First-principles data

Q: What does r²SCAN+rVV10 give for Co3O4 (Fd-3m)?
A: The density is 6.19 g/cm³ and the cohesive energy is 5.18 eV/atom.
Experimentally, Co3O4 (Fd-3m) has a density of 6.07 g/cm³ (288 to 298 K) and a cohesive energy of 3162 kJ/mol (298 K).

Q: What does DFT-r2SCAN give for Co4Ga3Ge (Im-3m) (NM calculation)?
A: The density is 9.31 g/cm³, the cohesive energy is 3.98 eV/atom and the states at Fermi level is 1.216 per eV per atom.

Q: What does DFT-r2SCAN give for Co11PdGa24 (I4/mmm)?
A: The density is 7.53 g/cm³, the energy above competing phases is 21 meV/atom, the cohesive energy is 3.66 eV/atom and the states at Fermi level is 0.46 per eV per atom.

Task: estimate the DFT-r2SCAN result for Zr3CoN (Cmcm).
Answer: density 7.12 g/cm³, energy above competing phases -8 meV/atom, cohesive energy 6.28 eV/atom and states at Fermi level 0.43 per eV per atom

Q: What does DFT-r2SCAN give for NbSn2 (P6222)?
A: The density is 8.82 g/cm³, the energy above competing phases is 35 meV/atom, the cohesive energy is 4.36 eV/atom and the states at Fermi level is 0.68 per eV per atom.
Experiment gives NbSn2 (Fddd) a density of 8.08 g/cm³.

Q: What does r²SCAN+rVV10 give for ZrTiAl (P63/mmc)?
A: The density is 4.99 g/cm³, the energy above competing phases is 36 meV/atom, the cohesive energy is 5.24 eV/atom and the states at Fermi level is 0.92 per eV per atom.

Task: estimate the DFT-r2SCAN result for pyrochlore Nd2Zr2O7.
Answer: density 6.30 g/cm³ and energy above competing phases -27 meV/atom
Experiment gives Nd2Zr2O7 (Fd-3m) a density of 6270 kg/m³.

Task: estimate the r²SCAN+U result for Cs3SrCu4(SO4)8 (P1).
Answer: density 3.62 g/cm³ and energy above competing phases 59 meV/atom